{"compound": "GaPd2La", "space_group": "Pnma, No. 62", "system": "r²SCAN geometry, cell setting with c < b < a", "method": "HSE06 + Boltzmann transport with a constant mean free path", "remark": "not checked against measurements", "transverse orbital magnetoresistance Δρ/ρ (averaged over three axes, with field times mean free path at 100 T nm) [%]": 2.9, "transverse orbital magnetoresistance Δρ/ρ (averaged over three axes, with field times mean free path at 1000 T nm) [%]": 73, "longitudinal orbital magnetoresistance Δρ/ρ (averaged over three axes, with field times mean free path at 100 T nm) [%]": 1.2, "longitudinal orbital magnetoresistance Δρ/ρ (averaged over three axes, with field times mean free path at 1000 T nm) [%]": 24}
{"compound": "RhYB4", "space_group": "Pbam, No. 55", "system": "r2SCAN-relaxed structure, c < a < b", "method": "LAK + Boltzmann transport with a constant mean free path", "remark": "not checked against measurements", "transverse orbital magnetoresistance Δρ/ρ (averaged over three axes, with field times mean free path at 100 T nm) [%]": 1.5, "transverse orbital magnetoresistance Δρ/ρ (averaged over three axes, with field times mean free path at 1000 T nm) [%]": 61, "longitudinal orbital magnetoresistance Δρ/ρ (averaged over three axes, with field times mean free path at 100 T nm) [%]": 0.57, "longitudinal orbital magnetoresistance Δρ/ρ (averaged over three axes, with field times mean free path at 1000 T nm) [%]": 11}